| Crystal | Symmetry | Method | Conduction-band effective mass normal to the (001) plane [m_e] | Effective mass of electrons along the crystallographic a axis [m_e] |
|---|---|---|---|---|
| PaIBr$_6$ | C2/m, No. 12 | r²SCAN+rVV10 | 0.55 | 6.4 |